r2SCAN predicts that Th2N2Se in P-3m1 has a net magnetization of 0.00 Bohr magnetons per atom.
HSE06 gives Ca(OH)2 in P-3m1 a calculated minimum direct energy gap of 6.13 eV.
r2SCAN predicts that Th2SbTe in Fm-3m has a resistivity ρ at 300 K of 22.9 μΩ·cm.
rev-vdW-DF2 predicts that NeIn in P-3m1 has an atomic volume of 27.3 Å³/atom.